Task: estimate the r²SCAN+rVV10 result for an isolated slab with 6 metal-atom layers built from bulk ferroelectric Pca21 ZrO₂ in the (001) orientation (polar axis c, with 1 HCl taken up on each face per 27 Å² cell, faces named by its polarization as cut) (remark: not checked against measurements; the film left that phase as it relaxed, and what it became depends on the search).
Answer: effective coordination number CN_eff for cation plane 1, starting from the surface with positive polarization charge 5.4, effective coordination number CN_eff for cation plane 2, starting from the surface with positive polarization charge 6.4, effective coordination number CN_eff for cation plane 3, starting from the surface with positive polarization charge 6.3, effective coordination number CN_eff for cation plane 4, starting from the surface with positive polarization charge 6.3, effective coordination number CN_eff for cation plane 5, starting from the surface with positive polarization charge 6.4 and effective coordination number CN_eff for cation plane 6, starting from the surface with positive polarization charge 5.7

Task: estimate the r²SCAN+rVV10 result for a freestanding (110)-oriented monoclinic HfO₂ (P21/c) thin film with a thickness of 8 cation layers (with 1 × (O replaced by 2 F) on each face per 38 Å² cell) (remark: not checked against measurements).
Answer: effective coordination number (ECN) in cation layer 1 from the surface, top and bottom averaged 5.8, effective coordination number (ECN) in cation layer 2 from the surface, top and bottom averaged 6.8, effective coordination number (ECN) in cation layer 3 from the surface, top and bottom averaged 6.7 and effective coordination number (ECN) in cation layer 4 from the surface, top and bottom averaged 6.8